Calculated properties

Task: estimate the DFT-r2SCAN result for rhombohedral Mn₂Rh₃O₈H (space group R3̄m).
Answer: magnetization allowing for noncollinear spins 0.00 T

Q: What does r²SCAN+U give for monoclinic Li₈Mn₃Hf₄O₁₅ (space group Cm)?
A: The magnetization allowing for noncollinear spins is 0.00 T and the net magnetisation per magnetic atom with non-collinear spins allowed is 0.00 Bohr magnetons.

Task: estimate the r²SCAN+U result for cubic Zn₃Mn₅O₈ (space group I4̄3m).
Answer: magnetization allowing for noncollinear spins 0.14 T and net magnetisation per magnetic atom with non-collinear spins allowed 0.49 Bohr magnetons